lead zirconate (PbZrO3) (R-3, no. 148) by DFT-r2SCAN → harmonic average of the effective mass of holes over crystal directions 0.825 m_e
CsClF6 (R-3, no. 148) by r²SCAN+SOC (remark: doubtful) → harmonic average of the effective mass of holes over crystal directions 4.382 m_e
ZrPtSSe3 (Cm) by r²SCAN+D3(BJ) (remark: doubtful) → harmonic average of the effective mass of holes over crystal directions 0.695 m_e
Fr2Zn2Te3 (C2/m, no. 12) by DFT-PBEsol (remark: doubtful) → harmonic average of the effective mass of holes over crystal directions 0.803 m_e
BeHg2ZnSeTe3 (Pm, no. 6) by DFT-PBEsol (remark: doubtful: the gap is so narrow that the bands may be inverted) → harmonic average of the effective mass of holes over crystal directions 0.092 m_e
BaCdOS (P6_3mc, no. 186) by DFT-PBEsol (remark: doubtful) → harmonic average of the effective mass of holes over crystal directions 2.811 m_e
Au2Cu2Al3InTe8 (C2, no. 5) by DFT-r2SCAN → harmonic average of the effective mass of holes over crystal directions 0.215 m_e, energy relative to the composition-weighted average of AuCuIn2Te4 and AuCuAl2Te4 in their I-4 forms 5.839 meV/atom
Pb4CdSe2STe2 (Cm, no. 8) by DFT-PBEsol → harmonic average of the effective mass of holes over crystal directions 0.258 m_e, energy relative to the composition-weighted average of Pb4CdSe3Te2 and Pb4CdS3Te2 in their R-3m forms 1.054 meV/atom